DFT results

initially bare wurtzite ZnO(10-10), after replacing 1.5 O per nm² by 2 Br each, reaction O(surface) + 2 HBr(g) → 2 Br(surface) + H2O(g), 1.34 nm² cell by RPBE//r²SCAN+rVV10 (remark: not checked against measurements) → average ΔE of reaction over the coverage range from zero to the present coverage -2.05 eV, average reaction energy from 0.7 per nm² to this coverage -2.02 eV
Br-covered RuAl(110) at a coverage of 8.0 Br atoms/nm², starting from the clean surface, reaction HBr(g) → Br(surface) + 1/2 H2(g), simulation cell with a 1.00 nm² cross-section parallel to the surface by r²SCAN+rVV10 (remark: this method missed its lab check; r2SCAN+rVV10's magnetism here may be an artefact) → average ΔE of reaction over the coverage range from zero to the present coverage -1.73 eV
initially bare monoclinic HfO2(-111), after replacing 6.9 O per nm² by 2 F each, reaction O(surface) + 2 HF(g) → 2 F(surface) + H2O(g), 1.31 nm² cell by rev-vdW-DF2//r²SCAN+rVV10 (remark: not checked against measurements) → average ΔE of reaction over the coverage range from zero to the present coverage -1.64 eV, average reaction energy from 5.3 per nm² to this coverage -1.20 eV
Cu(111) slab, initially bare, with I surface coverage of 6.1 atoms per square nanometre, reaction I(g) → I(surface), simulation cell with a 0.66 nm² cross-section parallel to the surface by rev-vdW-DF2//r²SCAN+rVV10 (remark: r2SCAN+rVV10 missed its lab check) → average ΔE of reaction over the coverage range from zero to the present coverage -2.84 eV
Cl adsorbed on clean Si(100)-p(2×2) with tilted dimers, 3.4 atoms/nm², reaction 1/2 Cl2(g) → Cl(surface), simulation cell with a 1.18 nm² cross-section parallel to the surface by HSE06//r²SCAN+rVV10 (remark: r2SCAN+rVV10 missed its lab check on metals) → average ΔE of reaction over the coverage range from zero to the present coverage -2.66 eV, average reaction energy from 1.7 per nm² to this coverage -2.65 eV
Mo(100) slab, initially bare, with Cl surface coverage of 5.1 atoms per square nanometre, reaction 1/2 Cl2(g) → Cl(surface), simulation cell with a 0.79 nm² cross-section parallel to the surface by r²SCAN+rVV10 (remark: this method missed its lab check; a rebuilt layer, which a real surface needn't reach; r2SCAN+rVV10's magnetism here may be an artefact) → average ΔE of reaction over the coverage range from zero to the present coverage -3.47 eV, average reaction energy from 2.5 per nm² to this coverage -3.45 eV
initially clean monoclinic ZrO2(-111) with 1.5 × 10¹⁴ O atoms per cm² replaced, each by 2 F atoms, reaction O(surface) + 2 HF(g) → 2 F(surface) + H2O(g), simulation cell with a 1.33 nm² cross-section parallel to the surface by RPBE//r²SCAN+rVV10 (remark: not checked against measurements) → average ΔE of reaction over the coverage range from zero to the present coverage -1.82 eV, average reaction energy from 0.8 per nm² to this coverage -1.76 eV
HF-adsorbed fluorinated rutile TiO2(110) (rearranged, terminal + bridging F, 3.5 HF/nm²), reaction HF(g) → HF(surface, split or whole), simulation cell with a 1.15 nm² cross-section parallel to the surface by RPBE//r²SCAN+rVV10 (remark: not checked against measurements; a rebuilt layer, which a real surface needn't reach; sensitive to the slab's thickness) → average ΔE of reaction over the coverage range from zero to the present coverage -0.52 eV, average reaction energy from 1.7 per nm² to this coverage -0.50 eV
rearranged, initially bare β-Si3N4(0001) with 4.0 N/nm² each replaced by 3 F, reaction N(surface) + 3/2 F2(g) → 3 F(surface) + 1/2 N2(g), simulation cell with a 1.50 nm² cross-section parallel to the surface by r²SCAN+rVV10 (remark: not checked against measurements; a rebuilt layer, which a real surface needn't reach; its edge-sharing tetrahedra may be unusually reactive) → average ΔE of reaction over the coverage range from zero to the present coverage -14.23 eV
initially bare Al(110), after adsorbing 13.3 F per nm², reaction HF(g) → F(surface) + 1/2 H2(g), 0.90 nm² cell by r²SCAN+rVV10 (remark: this method missed its lab check; a rebuilt layer, which a real surface needn't reach) → average ΔE of reaction over the coverage range from zero to the present coverage -2.01 eV
initially bare (100) surface of TiN after N→O exchange of 8.4 per nm², reaction N(surface) + H2O(g) + 1/2 H2(g) → O(surface) + NH3(g), simulation cell with a 0.71 nm² cross-section parallel to the surface by RPBE//r²SCAN+rVV10 (remark: not checked against measurements) → average ΔE of reaction over the coverage range from zero to the present coverage -0.22 eV, average reaction energy from 5.6 per nm² to this coverage 0.11 eV
initially bare NiAl(110), after adsorbing 4.3 H per nm², reaction H(g) → H(surface), 0.92 nm² cell by RPBE//r²SCAN+rVV10 (remark: r2SCAN+rVV10 missed its lab check) → average ΔE of reaction over the coverage range from zero to the present coverage -2.46 eV
Cl adsorbed on clean Ge(100)-p(2×2) with tilted dimers, 12.5 atoms/nm², reaction 1/2 Cl2(g) → Cl(surface), simulation cell with a 1.28 nm² cross-section parallel to the surface by r²SCAN+rVV10 (remark: this method missed its lab check on metals; a rebuilt layer, which a real surface needn't reach) → average ΔE of reaction over the coverage range from zero to the present coverage -1.80 eV, average reaction energy from 9.4 per nm² to this coverage -1.49 eV
originally bare MgO(100) in which 5.7 O per nm² were replaced by 2 Br apiece, reaction O(surface) + 2 HBr(g) → 2 Br(surface) + H2O(g), simulation cell with a 1.41 nm² cross-section parallel to the surface by rev-vdW-DF2//r²SCAN+rVV10 (remark: not checked against measurements; a rebuilt layer, which a real surface needn't reach) → average ΔE of reaction over the coverage range from zero to the present coverage -0.69 eV, average reaction energy from 2.8 per nm² to this coverage -0.53 eV
AlN(10-10), with one NH2 on each top Al and one H on each top N, after replacing 6.5 NH2 per nm² by Cl, reaction NH2(surface) + HCl(g) → Cl(surface) + NH3(g), 0.93 nm² cell by rev-vdW-DF2//r²SCAN+rVV10 (remark: not checked against measurements) → average ΔE of reaction over the coverage range from zero to the present coverage -0.76 eV, average reaction energy from 4.3 per nm² to this coverage -0.41 eV
hydroxylated bixbyite In2O3(111), with 3.4 bridging OH per nm², after replacing 3.4 OH per nm² by F, reaction OH(surface) + 1/2 F2(g) → F(surface) + 1/2 O2(g) + 1/2 H2(g), simulation cell with a 1.78 nm² cross-section parallel to the surface by rev-vdW-DF2//r²SCAN+rVV10 (remark: not checked against measurements) → average ΔE of reaction over the coverage range from zero to the present coverage -0.55 eV
α-cristobalite SiO2(101) with 4.9 F per nm², after replacing 3.7 O per nm² by 2 F each, reaction O(surface) + 2 HF(g) → 2 F(surface) + H2O(g), 1.63 nm² cell by HSE06//r²SCAN+rVV10 (remark: not checked against measurements) → average ΔE of reaction over the coverage range from zero to the present coverage -0.67 eV, average reaction energy from 2.5 per nm² to this coverage -0.53 eV
initially bare NiSi(010), in the setting Pnma, whose b is the shortest axis, after adsorbing 3.5 F per nm², reaction HF(g) → F(surface) + 1/2 H2(g), 1.13 nm² cell by rev-vdW-DF2//r²SCAN+rVV10 (remark: not checked against measurements; the starting surface has a lower form) → average ΔE of reaction over the coverage range from zero to the present coverage -1.65 eV
Si0.5Ge0.5(100), with OH on each dimer's Si and H on its Ge, on alternate sides of the row, after replacing 1.6 OH per nm² by Cl, reaction OH(surface) + HCl(g) → Cl(surface) + H2O(g), simulation cell with a 1.23 nm² cross-section parallel to the surface by rev-vdW-DF2//r²SCAN+rVV10 (remark: r2SCAN+rVV10 missed its lab check on metals; one random arrangement of the alloy) → average ΔE of reaction over the coverage range from zero to the present coverage -0.25 eV, average reaction energy from 0.8 per nm² to this coverage -0.20 eV
monolayer MoS2 with 8.6 H per nm² adsorbed, reaction 1/2 H2(g) → H(surface), simulation cell with a 1.40 nm² cross-section parallel to the surface by RPBE//r²SCAN+rVV10 (remark: not checked against measurements; a rebuilt layer, which a real surface needn't reach) → average ΔE of reaction over the coverage range from zero to the present coverage 0.99 eV, average reaction energy from 5.7 per nm² to this coverage -0.01 eV
initially bare CoSi2(111), ending in a Si-Co-Si trilayer, after adsorbing 0.9 F per nm², reaction HF(g) → F(surface) + 1/2 H2(g), 1.10 nm² cell by r²SCAN+rVV10 (remark: not checked against measurements) → average ΔE of reaction over the coverage range from zero to the present coverage -1.27 eV
diamond(100)(2×1) + 11.9 F/nm², adsorbed on the bare symmetric-dimer surface, reaction F(g) → F(surface), simulation cell with a 1.01 nm² cross-section parallel to the surface by HSE06//r²SCAN+rVV10 (remark: r2SCAN+rVV10 missed its lab check on metals; r2SCAN+rVV10's magnetism here may be an artefact) → average ΔE of reaction over the coverage range from zero to the present coverage -4.56 eV
rearranged form of amorphous InGaZnO4 with OH, after replacing 1.7 OH per nm² by Cl, reaction OH(surface) + HCl(g) → Cl(surface) + H2O(g), 1.16 nm² cell by HSE06//r²SCAN+rVV10 (remark: not checked against measurements; one patch of a glass that a learned potential made) → average ΔE of reaction over the coverage range from zero to the present coverage -0.81 eV, average reaction energy from 0.9 per nm² to this coverage -0.67 eV
Cl-covered InP(110) at a coverage of 2.7 Cl atoms/nm², starting from the clean surface, reaction Cl(g) → Cl(surface), simulation cell with a 1.47 nm² cross-section parallel to the surface by HSE06//r²SCAN+rVV10 (remark: r2SCAN+rVV10 missed its lab check on metals; a rebuilt layer, which a real surface needn't reach) → average ΔE of reaction over the coverage range from zero to the present coverage -2.94 eV